First-principles data

[DFT-r2SCAN] orthorhombic AgLiMnS2 (Fdd2, no. 43): total magnetic moment per atom = 0.00 μB per atom
[DFT-HSE06] trigonal BeCO3 (P3_121, no. 152): total magnetic moment per atom = 0.00 μB per atom
[r2SCAN+rVV10] tetragonal Mg4MnSTe4 (I-4, no. 82): total magnetic moment per atom = 0.00 μB per atom
[DFT-PBE] alpha-FeO4S (Cmcm, no. 63): total magnetic moment per atom = 0.00 μB per atom